Calculated properties

Within r2SCAN, CaAgSn [Pnma] is found to have a net moment of 0.00 μB/atom.

cubic HgCr2O4 [Fd-3m, cubic] was studied in r2SCAN+U, where its net moment equals 0.86 μB/atom.

Within PBE, tetragonal AgSrN [P4_2/mmc, tetragonal] is found to have a net moment of 0.00 μB/atom.

trigonal Zr2BCl2 [P-3m1, trigonal] was studied in r2SCAN+rVV10, where its net moment equals 0.00 μB/atom.

Within r2SCAN, rhombohedral CaInF3 [R-3c, rhombohedral] is found to have a net moment of 0.00 μB/atom.

Within r2SCAN+rVV10, Hg2Mo3Te3 [Cmcm] is found to have a net moment of 0.00 μB/atom.

Within r2SCAN+rVV10, AuScS2 [R-3m] is found to have a net moment of 0.00 μB/atom.

orthorhombic Ra2IrH4 [Immm, orthorhombic] was studied in r2SCAN, where its net moment equals 0.00 μB/atom.

monoclinic SrPtIr2O6 [C2/m, monoclinic] was studied in r2SCAN, where its net moment equals 0.00 μB/atom.

Within r2SCAN, tetragonal Ir4GeP [P4/mmm, tetragonal] is found to have a net moment of 0.00 μB/atom.

Within r2SCAN, tetragonal K2CuAlF6 [I4/mmm, tetragonal] is found to have a net moment of 0.00 μB/atom.

Within r2SCAN, triclinic HgSbF4 [P1, triclinic] is found to have a net moment of 0.00 μB/atom.

Na2BiAuCl6 [R3] was studied in r2SCAN, where its net moment equals 0.00 μB/atom.

Within r2SCAN, tetragonal LaCuSn3 [I4mm, tetragonal] is found to have a net moment of 0.00 μB/atom.

Within r2SCAN, tetragonal Li3Ga5Si2 [P-4m2, tetragonal] is found to have a net moment of 0.00 μB/atom.

Within PBEsol, cubic CuSe [F-43m, cubic] is found to have a net moment of 0.00 μB/atom.

cubic Nb6PdAu [Pm-3, cubic] was studied in r2SCAN+rVV10, where its net moment equals 0.00 μB/atom.

Within r2SCAN+rVV10, rhombohedral TlSbS2 [R3, rhombohedral] is found to have a net moment of 0.00 μB/atom.

Within r2SCAN, tetragonal Li2CuH2 [I4/mmm, tetragonal] is found to have a net moment of 0.00 μB/atom.

tetragonal Na2SrSbH [P4/mbm, tetragonal] was studied in r2SCAN+rVV10, where its net moment equals 0.00 μB/atom.

Within r2SCAN, orthorhombic SeO2 [Pmc2_1, orthorhombic] is found to have a net moment of 0.00 μB/atom.

monoclinic CaMg2Ga2N4 [Cm, monoclinic] was studied in r2SCAN, where its net moment equals 0.00 μB/atom.

tetragonal Dy2Rh2CuBi2 [P-4m2, tetragonal] was studied in PBEsol (remark: 4f moments left out), where its net moment equals 0.00 μB/atom.

Within r2SCAN, hexagonal ThNi2 [P6/mmm, hexagonal] is found to have a net moment of 0.00 μB/atom.

cubic La3Al [Pm-3m, cubic] was studied in r2SCAN, where its net moment equals 0.00 μB/atom.

tetragonal KMgAs [P4/nmm, tetragonal] was studied in r2SCAN, where its net moment equals 0.00 μB/atom.

La6IrCu [Amm2] was studied in r2SCAN, where its net moment equals 0.17 μB/atom.

Within r2SCAN, face-centered cubic Ra is found to have a net moment of 0.00 μB/atom.

cubic Na3YHg4 [Im-3m, cubic] was studied in r2SCAN (remark: the magnetic order is undecided), where its net moment equals 0.00 μB/atom.

trigonal TlCrSn2S6 [P-31m, trigonal] was studied in r2SCAN+rVV10, where its net moment equals 0.00 μB/atom.

orthorhombic Pt2AlTaO8 [Immm, orthorhombic] was studied in r2SCAN, where its net moment equals 0.00 μB/atom.

Within r2SCAN+rVV10, Ruddlesden-Popper Sr2ZrO4 [I4/mmm, tetragonal] is found to have a net moment of 0.00 μB/atom.